compound, symmetry, system, method, calculated bandgap [eV]
trigonal Nb4Zr2C3, "P-3m1, trigonal", fixed Ti2Nb4C3 cell, LDA (VWN), 0.00
tetragonal Nb2TiYGe2, "P4mm, tetragonal", -, BEEF-vdW, 0.00
monoclinic CaP2N4, "Cc, monoclinic", -, BEEF-vdW, 3.67
PdSnSe3, C2/m, -, HSE06, 1.43